Calculated properties

formula	symmetry	case	method	electron affinity [eV]	expt.
BaLaCuS3	Pnma	(100) surface, ending in S over S (out of LaS), La (out of LaS) and Cu, from the bulk band edges	DFT-r2SCAN	4.96	-
hexagonal lanthanum(III) oxide(10-10) slab	-	half a plane of O termination above LaO, from the bulk band edges	DFT-HSE06	0.15	La2O3 (P-3m1): electron affinity = 1.9 eV